{"formula": "Ti3VC2N2", "sg": "Cm", "xc": "r²SCAN", "volume [Å³ per atom]": 9.5}
{"formula": "CuAgPbTe3", "sg": "P1", "xc": "PET-MAD-S 1.6 (machine-learned potential)", "volume [Å³ per atom]": 32.3}